Calculated properties

DFT-HSE06 run on hydrogen interstitial near the heterointerface of an amorphous Al₂O₃ film on amorphous InGa₃Zn₂O₈, 5.5 Å from interface 2 in a-InGa₃Zn₂O₈, bonded to 1 O for q = +1 and to 2 Ga for q = -1 (remark: one site in one model; one charge is only metastable; the glass itself may hold the carrier; this method missed its lab check; includes rebonding) finished: mass-weighted distortion ΔQ (+1/-1) = 15.8 amu^½ Å
DFT-HSE06 run on 4H-SiC (P63mc), Hg on Si's site, on the hexagonal site of Si, net spin 3 μB at charge +1 and 2 μB at charge 0 finished: total mass-weighted distortion ΔQ (+1/0) = 1.10 amu^½ Å, largest atomic displacement between the +1 and 0 charge states = 0.06 angstrom
DFT-r2SCAN run on β-Si3N4 (P63/m), Ta on Si's site, net spin 1 μB at charge 0 and 0 μB at charge -1 (remark: the spin is unsure) finished: total mass-weighted distortion ΔQ (0/-1) = 2.34 amu^½ Å, largest atomic displacement between the 0 and -1 charge states = 0.17 angstrom
HISS run on beta-gallium oxide, iron-for-gallium substitution, Ga site, CN = 6 (O), d_avg = 2.00 Å, M = 5 μB (q = 0), 4 μB (q = -1) (remark: this level is far from its measurements) finished: total mass-weighted distortion ΔQ (0/-1) = 1.45 amu^½ Å, largest atomic displacement between the 0 and -1 charge states = 0.14 angstrom
HISS run on ordered Hf₀.₅Zr₀.₅O₂ (Pc, monoclinic), missing oxygen atom, O site, CN = 2 Hf + 1 Zr, ⟨d⟩ = 2.11 Å, M = 0 μB (q = +2) and 1 μB (q = +1) finished: total mass-weighted distortion ΔQ (+2/+1) = 3.47 amu^½ Å, largest atomic displacement between the +2 and +1 charge states = 0.20 angstrom
DD-r²SCAN run on wurtzite GaN (P63mc), vacancy of Ga, net spin 1 μB at charge -2 and 0 μB at charge -3 finished: total mass-weighted distortion ΔQ (-2/-3) = 1.65 amu^½ Å, largest atomic displacement between the -2 and -3 charge states = 0.10 angstrom
DFT-HSE06 run on hafnium silicate (HfSiO₄) (I4₁/amd, tetragonal), phosphorus-for-silicon substitution, net spin moment: 1 μB for charge 0, 0 μB for charge -1 (remark: one charge is never the lowest (negative U); it has rearranged away from the named sites) finished: total mass-weighted distortion ΔQ (0/-1) = 7.60 amu^½ Å, largest atomic displacement between the 0 and -1 charge states = 0.97 angstrom
DFT-r2SCAN run on corundum (alumina), phosphorus-for-aluminum substitution, net spin moment: 1 μB for charge -1, 0 μB for charge -2 finished: total mass-weighted distortion ΔQ (-1/-2) = 3.13 amu^½ Å, largest atomic displacement between the -1 and -2 charge states = 0.47 angstrom
DFT-HSE06 run on IGZO (InGaZnO₄) (P2/m, monoclinic), rhodium-for-gallium substitution, no cation disorder, net spin moment per supercell 2 μB in charge state 0 and 1 μB in charge state -1 finished: total mass-weighted distortion ΔQ (0/-1) = 3.70 amu^½ Å, largest atomic displacement between the 0 and -1 charge states = 0.23 angstrom
DFT-HSE06 run on monoclinic hafnium oxide, yttrium-for-hafnium substitution, net spin moment: 2 μB for charge +1, 1 μB for charge 0 (remark: the same atoms are lower as another defect) finished: total mass-weighted distortion ΔQ (+1/0) = 4.17 amu^½ Å, largest atomic displacement between the +1 and 0 charge states = 0.33 angstrom
HISS run on diamond cubic Si (Fd-3m), interstitial Sc, net spin 2 μB at charge +1 and 3 μB at charge 0 (remark: the spin is unsure) finished: total mass-weighted distortion ΔQ (+1/0) = 0.78 amu^½ Å, largest atomic displacement between the +1 and 0 charge states = 0.05 angstrom
DD-r²SCAN run on α-quartz SiO2 (P3221), interstitial H next to interstitial O, net spin 1 μB at charge 0 and 0 μB at charge -1, in a metastable form at charge 0 finished: total mass-weighted distortion ΔQ (0/-1) = 13.13 amu^½ Å, largest atomic displacement between the 0 and -1 charge states = 2.40 angstrom
DFT-r2SCAN run on hexagonal La2O3 (P-3m1), Zn on La's site, net spin 3 μB at charge +2 and 2 μB at charge +1 (remark: the same atoms are lower as another defect; the spin is unsure; one charge would lose its carrier to a band) finished: total mass-weighted distortion ΔQ (+2/+1) = 8.66 amu^½ Å, largest atomic displacement between the +2 and +1 charge states = 0.95 angstrom
DFT-r2SCAN run on baddeleyite (zirconia), indium-for-zirconium substitution, net spin moment: 1 μB for charge 0, 0 μB for charge -1 (remark: the same atoms are lower as another defect; depends on the cell's size) finished: total mass-weighted distortion ΔQ (0/-1) = 0.52 amu^½ Å, largest atomic displacement between the 0 and -1 charge states = 0.02 angstrom
DFT-HSE06 run on aluminum nitride (AlN), nitrogen-on-aluminum antisite, total magnetic moment 1 μB for q = -3 and 0 μB for q = -4, metastable configuration at q = -3 (remark: an unsure charge correction) finished: total mass-weighted distortion ΔQ (-3/-4) = 4.91 amu^½ Å, largest atomic displacement between the -3 and -4 charge states = 0.83 angstrom
DFT-HSE06 run on near-interface V_O at the 4H-SiC(112̄0)/SiO₂ interface, 4.0 Å from interface 2 in a-SiO₂, coordinated by 2 Si (remark: one site in one model; not converged with the cell's size; this method missed its lab check; includes rebonding) finished: mass-weighted distortion ΔQ (+2/0) = 17.1 amu^½ Å